crystal, system, method, remark, result
O_i point defect near the interface of a-HfO2 on a-InGaZn4O7, "0.5 Å into the amorphous InGaZn4O7 from interface 1, bonded to 1 Ga + 1 Hf + 1 O at charge 0, bonded to 1 Ga + 1 Hf + 2 Zn at charge -2", DFT-r2SCAN, one site in one model; a metastable level in HSE06; the glass itself may hold the carrier; the same calculation in HSE06 missed its lab check, thermodynamic charge-state transition energy (0/-1) measured from the valence band top of amorphous InGaZn4O7 1.01 eV; thermodynamic charge-state transition energy (-1/-2) measured from the valence band top of amorphous InGaZn4O7 0.96 eV
an O vacancy near the interface of amorphous Al2O3 on amorphous InGaZn4O7, "0.2 Å into the amorphous Al2O3 from interface 1, at a site bonded to 1 Al + 1 Ga + 2 Zn", HISS, one site in one model; a metastable level in HSE06; a nearby site is lower; a lower state of another sort isn't counted; not converged with the cell's size; a lower structure may be missing; the same calculation in HSE06 missed its lab check, thermodynamic charge-state transition energy (+2/+1) measured from the valence band top of amorphous InGaZn4O7 3.36 eV